Simulation summary

Crystal; System; Method; Remark; Thermochemical threshold energy at 0 K [eV]
the gas-phase dissociative ionization e⁻ + AlH(SiH3) → Al(SiH3) + H⁺ + 2 e⁻; -; CCSD(T)//ωB97X-D3(BJ); not checked against measurements; 15.73
F atom elimination from OsF2 upon gas-phase electron capture to leave the OsF⁻ anion; -; ωB97M-V//ωB97X-D3(BJ); not checked against measurements; 3.56
gas-phase DI channel e⁻ + GaFBr → 2e⁻ + GaBr⁺ + F; -; r2SCAN-D4//ωB97X-D3(BJ); not checked against measurements; 12.88
appearance of Br⁺ from gaseous CrBr2 under electron impact (co-products: CrBr + 2 e⁻); -; r2SCAN-D4//ωB97X-D3(BJ); not checked against measurements; 15.06
the gas-phase dissociative ionization e⁻ + GaCl3(C2H4) → GaCl3 + C2H4⁺ + 2 e⁻; -; ωB97M-V//ωB97X-D3(BJ); not checked against measurements; 10.70
the gas-phase ion-pair formation e⁻ + Hmmp → (CH3)2COH⁺ + CH2OMe⁻ (rearranged) + e⁻; parent molecule: 1-methoxy-2-methyl-2-propanol; PBE0-D3(BJ)//ωB97X-D3(BJ); not checked against measurements; 7.77
gas-phase dissociative ionization e⁻ + nPrOH → CH3CH2CH2O + H⁺ + 2 e⁻; parent molecule: 1-propanol; B2GP-PLYP-D3(BJ)//ωB97X-D3(BJ); this method's mean absolute error is over its lab check's limit; 17.90
appearance of N⁺ from gaseous BrCN under electron impact (co-products: CBr + 2 e⁻); parent molecule: cyanogen bromide; B2GP-PLYP-D3(BJ)//ωB97X-D3(BJ); this method's mean absolute error is over its lab check's limit; 22.56
gas-phase DI channel e⁻ + SiFClBr2 → 2e⁻ + SiClBr2⁺ + F; -; CCSD(T)//ωB97X-D3(BJ); not checked against measurements; 14.18
ion-pair dissociation of gaseous Pb(OH) into Pb⁺ and OH⁻ by electron impact; -; PBE0-D3(BJ)//ωB97X-D3(BJ); not checked against measurements; 8.22
gas-phase ion-pair formation e⁻ + Rh(acac)(C2H4) → Rh(C2H4)⁺ + acac⁻ + e⁻; acac: acetylacetonato; r2SCAN-D4//ωB97X-D3(BJ); not checked against measurements; 8.09
fragmentation of gaseous MgBr(NH2) into MgBr and NH2⁻ upon electron capture; -; ωB97M-V//ωB97X-D3(BJ); not checked against measurements; 2.92
appearance of I⁺ from gaseous CF3CH2I under electron impact (co-products: CF3CH2 + 2 e⁻); parent molecule: 1,1,1-trifluoro-2-iodoethane; B2GP-PLYP-D3(BJ)//ωB97X-D3(BJ); this method's mean absolute error is over its lab check's limit; 12.51
gas-phase dissociative ionization e⁻ + GeHEt → GeEt⁺ + H + 2 e⁻; -; B2GP-PLYP-D3(BJ)//ωB97X-D3(BJ); not checked against measurements; 9.65
gas-phase DI channel e⁻ + MoO2Br2 → 2e⁻ + MoO2Br⁺ + Br; -; B2GP-PLYP-D3(BJ)//ωB97X-D3(BJ); not checked against measurements; 12.73
electron-impact fragmentation of CH2FO gas into the cation HCOF⁺ and the atomic anion H⁻; parent molecule: fluoromethoxy radical; B2GP-PLYP-D3(BJ)//ωB97X-D3(BJ); not checked against measurements; 12.12